First-principles data

1. MgYIr4 (space group F-43m), neutral Ir-on-Mg antisite, 24-atom cell, from the pure elements: OFR2 (remark: doubtful: it includes the strain energy of another functional's geometry) formation enthalpy 2.68 eV
2. Ba2AgAuAs2 (space group #187), V_Au× center, vs. pure elements, 24 atoms/cell: revTPSS (remark: doubtful: it includes the strain energy of another functional's geometry) formation enthalpy 0.68 eV
3. Sr4RuGaO8 (space group Cmmm), neutral Sr vacancy (site 1 of 2), 28-atom cell, from the pure elements: r²SCAN (remark: not the ground state) formation enthalpy 8.35 eV
4. SrZn2F6 (space group #12), V_Zn× center, vs. pure elements, 36 atoms/cell: vdW-DF-C09 formation enthalpy 8.00 eV
5. Sr5Ga2Al3Sn (space group #187), V_Al× center, vs. pure elements, 33 atoms/cell: PBEsol formation enthalpy 1.66 eV
6. Ti3VO6 (space group #6), v_O× center (site 6 of 6), vs. pure elements, 30 atoms/cell: PBEsol formation enthalpy 5.77 eV
7. Nb2WMoSe8 (space group #156), V_Nb× center (site 2 of 2), vs. pure elements, 36 atoms/cell: rVV10 formation enthalpy 4.08 eV
8. VRu4Si3 (space group P4/mmm), neutral Si vacancy (site 1 of 3), 32-atom cell, from the pure elements: PBEsol formation enthalpy 0.70 eV
9. HfNiZn11 (space group #2), O_i× center, vs. pure elements, 26 atoms/cell: PBEsol formation enthalpy -1.43 eV
10. ZrTaIr6 (space group P4/mmm), neutral Ta vacancy, 32-atom cell, from the pure elements: r2SCAN+SOC (remark: doubtful: it includes the strain energy of another functional's geometry) formation enthalpy 5.86 eV
11. Cr2RhN (space group #187), V_N× center, vs. pure elements, 36 atoms/cell: PBEsol formation enthalpy 2.99 eV
12. TaCu3Zn2 (space group #123), V_Zn× center, vs. pure elements, 24 atoms/cell: HSE06 (remark: doubtful: it includes the strain energy of another functional's geometry) formation enthalpy 1.53 eV